Calculated properties

1. polar orthorhombic (Pca21) HfO2 with La on 6.25% of the cation sites and H on 3.12% of the anion sites, stress-free, one quasi-random Hf30La2O62H2 cell: r²SCAN+rVV10 mean Born effective charge of La 4.17 e, mean Born effective charge of Hf 5.18 e, mean Born effective charge of O -2.61 e, mean Born effective charge of H -0.94 e
2. clean Cu2O(111) slab, C atom (in C4H10Ga; bonded to 3 H and C; one of 2 alike) of reacted GaEt3 (split into C4H10Ga (on O) and C2H5CuO (with CuO from the slab, with no bond to the surface)), areal coverage of 0.81 per square nanometer: PBEsol ΔSCF on r²SCAN+rVV10 geometries (remark: its lab check passed, but had no case like this; another termination may be more stable; the surface is metastable, as it has a lower form; includes a rearrangement of the slab; other products may be lower) core-level C 1s binding energy (from the vacuum level of the adsorbate-free surface, calibrated to one measured line) 289.48 eV
3. unmodified NiAl (110) surface, ordered monolayer of C6H6O (R-OH → RO* + ½ H2, R = phenyl), packing density 3.46 molecules/nm², 2 per supercell: r²SCAN+rVV10 on rev-vdW-DF2 geometries (remark: this kind of calculation missed its lab check; such changes were mostly too negative) change in work function on coating -1.23 eV
4. amorphous gallium-zinc oxide (5:1 Ga:Zn), O atom (bonded to 1 Ga and 2 Zn; to 2 Ga and 2 Zn without the defect; 2.28 Å from the defect) at an O vacancy (charge 0; the missing O was bonded to 2 Ga and 1 Zn; nearest metals Ga at 1.2 Å, Ga at 1.6 Å, Zn at 2.5 Å, Ga at 3.1 Å and Ga at 3.3 Å): HSE06 on r²SCAN geometries (remark: such values missed their lab check; a learned potential made the glass) quadrupole coupling C_Q of ¹⁷O 4.08 MHz
5. pristine (111) facet of Ni, ordered monolayer of the carboxylic acid C11H5F17O2 (R-COOH → RCOO* + ½ H2, R = 1H,1H,2H,2H-perfluorodecyl), packing density 2.4 molecules/nm², 1 per supercell: rev-vdW-DF2 (remark: not checked against measurements; uncertain by about 0.2 μB) change in the ferromagnetic slab's spin moment on coating 0.2 μB per molecule
6. gaseous SiCl2(PMe3), name: dichloro(trimethylphosphine)silicon: CCSD(T)//ωB97X-D3(BJ) (remark: not checked against measurements) adiabatic electron affinity (the anion is in loosely held pieces) 0.43 eV, anion vertical detachment energy (the anion is in loosely held pieces) 1.68 eV
7. second intermediate in the aqueous cleavage of the Si-O bond of Si(OH)3-OB(OH)2 (a cluster model of borosilicate glass) by two HF, 3 further explicit waters, etchant at 1 mol/L, its parts already together, associative path; at this point: adduct: B3LYP-D4/C-PCM Si-O distance (bond to the leaving group) 1.934 Å, Si-F distance (new bond) 1.686 Å, angle between the new bond and the bond to the leaving group 179 degrees
8. sphalerite-type ZnS(110), clean surface, etch step CH2F2(g) → CH2F (on 1 S) + F (on 1 Zn) (CH2F2 breaking its C-F bond), lateral cell area of 1.22 nm²: r²SCAN+rVV10 (remark: not checked against measurements) activation barrier (from the adsorbed state) 1.29 eV, transition-state energy (relative to the separated reactants) 0.87 eV, reverse barrier 0.82 eV, overall barrier (largest rise from any state to a later one) 1.29 eV